DFT results

## CuClI (P1̄), P-1 order with 62% unlike pairs
r2SCAN results
remark: doubtful: it includes the strain energy of another functional's geometry
energy relative to the P-1 order with 54% unlike pairs: 20.62 meV/atom